We ran DFT (r2SCAN) on SrNb4O6 (space group P4/mmm) and found that its shear modulus is 114 GPa and its Young's modulus is 289 GPa.
We ran DFT (PBEsol) on Hf2InC MAX phase (space group P63/mmc) and found that its density is 11.66 g/cm³, its energy above competing phases is -39 meV/atom and its states at Fermi level is 0.24 per eV per atom. In experiments on it, the density is 11.57 g/cm³ (theoretical density from lattice parameters).
We ran r2SCAN+rVV10 on rhombohedral PtTe (space group #166) and found that its bulk modulus is 68 GPa.
We ran hybrid DFT (HSE06) on orthorhombic Nb3NaO6 (space group #71) and found that its magnetic moment is 0.00 μB/atom.
We ran the study of doping limits (r2SCAN, against HSE06's band edges) on BaZrTe3 (space group Pnma) and found that its n-type doping limit below the conduction-band bottom is -0.58 eV and its p-type doping limit above the valence-band top is -0.62 eV.
When hexagonal WC is calculated with DFT (r2SCAN), the elongation of the equilibrium shape is 1.2, the flatness of the equilibrium shape is 1, the share of the equilibrium shape on its main form of face is 32 %, the mean surface energy of the equilibrium shape is 4.027 J/m², the formation energy of a 5 nm particle is 0.151 eV per atom and the sphericity of the equilibrium shape is 0.96. Measurements on WC (P-6m2) find a mean surface energy of 2.8 J/m².
When LuAlB4 (space group Cmmm) is calculated with r2SCAN+rVV10, the density is 6.98 g/cm³, the energy above competing phases is -38 meV/atom, the cohesive energy is 6.14 eV/atom and the states at Fermi level is 0.11 per eV per atom.
We ran DFT (r2SCAN) on hexagonal Rh36Ni23CoLa12 (space group #187) and found that its formation energy is -0.36 eV/atom.